Calculated properties

- ordered Ge₀.₈₇₅Si₀.₁₂₅ [Cm, #8]: DFT (LDA) calculated min. direct gap 0.198 eV
- Pb₂HgSSe₂ [I4mm, #107]: DFT-r2SCAN enthalpy of formation -0.5 eV/atom
- FeCo₂Pt₅Ni₂ [P2/m, #10]: SevenNet-0 (machine-learned potential) lowest ω_opt(Γ) (< 0 if imaginary) 30.45 cm-1
- AgCoO2 [R-3m]: DFT (LDA) (remark: doubtful: it includes the strain energy of another functional's geometry) enthalpy of formation -0.9 eV/atom
- Ag₄Pb [C2/m, #12]: DFT-r2SCAN (remark: doubtful: the cells may differ in a second way, such as a distortion that only some of them made, so their differences needn't come from the stated change) mass per unit volume 10.81 g/cm³, mean distance to the closest neighbouring atom 2.889 Å, average distance from the Pb site to its 12 nearest neighbors 3.141 Å
- WTa₂S₄Se₂ [P6̄m2, #187]: HSEsol calculated E_gap 0.0 eV
- Ba2AlGeP [P21/m]: SG4 arithmetic mean of the Voigt and Reuss shear moduli 11.32 GPa, E_Hill 29.23 GPa, VRH Poisson's ratio 0.292, longitudinal sound speed in the polycrystalline material 2.994 km/s, speed of sound (shear waves, polycrystal) 1.624 km/s, Debye temperature Θ_D from the average sound velocity 171.1 K
- C40 WAl₂: r2SCAN+SOC V/N 15 A^3/atom